At the r²SCAN level, Ni3IrH [Pm-3m] shows a heat of formation of 0.10 eV atom⁻¹.

At the rev-vdW-DF2 level, CsAuTe [Pmma] shows a heat of formation of -0.70 eV atom⁻¹.

According to r2SCAN+rVV10, CuMoCl4 [P-1] has a max. atomic moment of 1.54 Bohr magnetons, a spontaneous magnetization of 0.00 T and an energy gain of the FM state over the most stable alternative spin configuration of -202 meV per magnetic atom.

According to r²SCAN, GdIrSn [P-62m] has a mean atomic volume of 21.4 Å^3/atom.